First-principles data

formula & space group & case & experimental value & method & remark & result \\
\hline
Ni3Pt & #194 & - & Ni0.75Pt0.25 (alloy): saturation moment per atom = 0.44 μB & WC & - & net magnetic moment 0.60 μB/atom \\
ZrSc2Ir6Co3 & C2/m & - & - & r2SCAN+rVV10 & - & density of states within about 0.4 eV of the Fermi level 0.869 states/eV per atom; spin polarisation near the Fermi level -10.66 %; largest spin moment on one atom 2.029 μB \\
Co3PdNi2 & #123 & (110) slab, d_slab = 7.1 Å & - & HISS & doubtful: the cells may be in different spin or electronic states, so their differences needn't come from the stated change & net magnetic moment 1.35 μB/atom \\
Cu2GaAlS4 & #121 & - & - & hybrid DFT (HSE06) & - & calculated widest gap near the Fermi level 2.207 eV; calculated gap between filled and empty levels 2.207 eV \\
MgGa2 & P63/mmc & (0001) surface, 10.2 Å film & - & optB88-vdW & - & density of states within about 0.2 eV of the Fermi level 0.359 states/eV per atom \\
Mn2AuN & #166 & (11-20) slab, d_slab = 5.7 Å & - & HISS & doubtful: this k-mesh is coarse for a metal & work function 3.96 eV \\
Pd8Al & I4/mmm & (001) surface, 3.9 Å film & - & vdW-DF & - & work function 4.91 eV \\
InGaPAs & #25 & (100) slab, d_slab = 10.1 Å & - & optPBE-vdW & - & electron affinity 4.24 eV \\
PdAu3In & #63 & - & - & hybrid DFT (HSE06) & doubtful: it includes the strain energy of another functional's geometry & formation energy -0.30 eV/atom \\
MgRh2Ga4 & #136 & neutral rhodium vacancy, 28-atom host supercell, chemical potentials taken from the elemental phases & - & DFT (PBEsol) & - & formation energy 2.11 eV \\
Y4AuCu2Zn & #166 & (10-10) slab, d_slab = 5.7 Å & - & DFT (r2SCAN) & - & mean distance to the nearest neighbour 2.803 Å; distance between the film's outermost nuclei 4.168 Å; shortest distance between two atoms 2.704 Å \\
Mn2Pt6Ni & #69 & - & - & DFT (PBEsol) & not the ground state & formation energy -0.24 eV/atom \\
GeSi5C5Sn & #143 & phosphorus-for-silicon substitution (site 1 of 3), sublattice concentration 1/15 & - & DFT (r2SCAN) & - & lattice constant a 5.686 Å; lattice constant c 5.404 Å; mean distance from the doped site to its 3 nearest neighbours 1.847 Å; change in volume per atom -0.203 % \\
ScZrBi & - & thin (001)-oriented layer, roughly 8 angstroms thick, using the ordered phase's crystallographic axes, outermost scandium atoms replaced by lutetium & - & DFT (r2SCAN) & - & density of states within about 0.2 eV of the Fermi level 0.749 states/eV per atom \\
YInGaN3 & #4 & - & - & hybrid DFT (HSE06) & - & calculated band gap 2.81 eV \\
BaAu2ZnIn & #119 & - & - & PET-OMat-S (machine-learned potential) & - & formation energy -0.53 eV/atom \\
Sr2MgAu4Ge3 & P-4m2 & neutral Au vacancy (site 3 of 3), 30-atom cell, from the pure elements & - & DFT (LDA) & doubtful: it includes the strain energy of another functional's geometry & formation energy 1.62 eV \\
NbV2 & #227 & molybdenum-for-niobium substitution, sublattice concentration 1/8 & - & hybrid DFT (HSE06) & - & density of states within about 0.4 eV of the Fermi level 0.976 states/eV per atom \\
iron monoaluminide (FeAl) & #74 & (110) slab, d_slab = 9.6 Å & - & PBEsol+DMFT & - & largest lasting moment of a d shell in the paramagnet 2.242 μB; largest instantaneous moment of a d shell 2.536 μB \\
Sn4S3Se4Te & Pm & neutral S vacancy (site 1 of 3), 24-atom cell & - & r2SCAN+D3(BJ) & - & mean outward shift of the defect site's first shell of neighbours 0.023 Å; largest shift of a host atom 0.527 Å \\
Ir3RhIn4 & #139 & (100) slab, d_slab = 4.6 Å & - & DFT (r2SCAN) & - & surface energy 1.37 J/m2 \\
Nb4Pt & #12 & (110) slab, d_slab = 13.0 Å & - & TASK & - & density of states within about 0.2 eV of the Fermi level 0.845 states/eV per atom \\
TiIrO4 & #109 & (110) slab, d_slab = 4.6 Å & - & r2SCAN+rVV10 & doubtful: it includes the strain energy of another functional's geometry & surface energy 1.81 J/m2 \\
Ca3Ni2Ga4 & #12 & (010) slab, d_slab = 4.3 Å & - & PET-OMat-S (machine-learned potential) & - & surface energy 0.80 J/m2 \\